Simulation summary

Calculations on an O atom (bonded to 4 In; 3.18 Å from the defect) at an O vacancy (charge 0; the missing O was bonded to 3 In; nearest metals In at 1.4 Å, In at 2.1 Å, In at 2.4 Å, In at 3.3 Å and In at 3.3 Å) in amorphous In-Zn-O with In:Zn = 2:1 with HSE06 on r2SCAN geometries (remark: such values missed their lab check; a learned potential made the glass) yield a ¹⁷O quadrupole coupling C_Q (eQV_zz/h) of -2.01 MHz.